First-principles data

alpha-tungsten trioxide [No. 129], +2.25% [100]/[001] shear strain / r2SCAN50 / calculated Eg^dir 4.726 eV; vs observed: unstrained WO3 (P21/c): smallest direct gap 3.5 eV (direct optical gap, photoelectrochemical)
barium molybdenum tungsten oxide (Ba6MoW3O18) [No. 146] / DSH / calculated Eg^dir 5.818 eV